DFT results

Task: estimate the r²SCANh result for BeSiP2 (I-42d).
Answer: formation energy -0.5 eV/atom

Q: What does r²SCAN give for Mn3Pd (P-4m2)?
A: The formation energy is -0.3 eV/atom.

Q: What does r²SCAN+rVV10 give for YSb3S6 (P21/m)?
A: The formation energy is -0.8 eV/atom.

Q: What does r²SCAN+rVV10 give for TaV4Sb4 (I4/m)?
A: The formation energy is -0.2 eV/atom.